DFT results

1. Ru7 V1 (#225), lattice parameters set to VNi7 values: optB86b-vdW theoretical E_gap 0.00 eV
2. Ca2 O7 Ta2 (#227), under uniaxial strain of -1% in the [110] direction: DD-RSH-CAM theoretical E_gap 4.55 eV
3. Cu2 Ge1 Hg1 S4 (#42): HSE06 theoretical E_gap 1.13 eV; vs experiment: Cu2 Ge1 Hg1 S4 (high-temperature orthorhombic, Pmn21): band gap = 1.6 eV
4. PNO2F6 (C2/m), at 1 GPa: QSGW theoretical E_gap 11.44 eV
5. BaYCu2Ga2 (P-3m1): AM05 theoretical E_gap 0.00 eV
6. pyrite-type PbO2 (#205), +1% biaxial strain parallel to (001), zero out-of-plane strain: WC (remark: doubtful: so small a gap may close between the k-points) theoretical E_gap 0.02 eV; vs experiment: unstrained PbO2 (β, P42/mnm): optical gap = 1.7 eV
7. Fe1 Pb1 Sn1 (#46), AFM, alternating (001) planes: HSE06 theoretical E_gap 0.00 eV
8. Cu2 Ge1 Hg1 Se3 Te1 (#40): PBEsol theoretical E_gap 0.00 eV